Simulation summary

| Formula | Space group | System | Functional | Remark | Magnetic moment [Bohr magnetons per atom] | experiment |
|---|---|---|---|---|---|---|
| Mo4GaSe8 | F-43m | +1.6% biaxial strain in the (001) plane, other dimensions held | DFT (LDA) | doubtful: the smearing may have much effect on the result | 0.01 | - |
| Bi2RuFeO6 | R3 | [0001] axis strained uniaxially by -3% | DFT (LDA) | - | 0.39 | - |
| Tl3CeF6 | Fm-3m | - | DFT-r2SCAN | - | 0.09 | - |
| Co | Fd-3m | - | DFT (LDA) | - | 1.64 | Co (phase not stated): saturation moment per atom = 1.72 μB (saturation moment) |
| Fe2Co3PtNi6 | Pm | - | WC | - | 1.21 | - |
| Cs4MnNi3F12 | R-3m | - | DFT-r2SCAN | - | 0.05 | - |
| VTi2ZrN4 | P2/m | under biaxial strain of -2% in the (010) plane | DFT-PBE | - | 0.11 | - |
| Li2MgMnF7 | Ima2 | - | PBE+U | - | 0.36 | - |